formula; space group; system; theory; result
YPdRhGe2; I-4m2; -; r²SCAN; "ρ_ab (phonon-limited, 300 K) 49.65 uOhm cm; c-axis ρ_e-ph at 300 K 20.50 uOhm cm; λ 0.378; electron mean free path at 300 K 7.117 nm"
orthorhombic AlGa2InAs4; Pmm2, orthorhombic; -0.8% (001) biaxial strain; PBEsol; "strain energy 0.980 meV per atom; direction-averaged in-plane stress σ_ip (positive for tension) -0.826 GPa"
tetragonal ZrIn2ZnN4; I-4, tetragonal; -; PBEsol; theoretical minimum direct band gap 1.722 eV
tetragonal Au2MoMg; P4/mmm, tetragonal; -; PBEsol+DMFT; "maximum PM-phase persistent d-shell moment 0.189 μ_B; maximum instantaneous local moment of a d shell 1.831 μ_B; mass enhancement m*/m 1.124"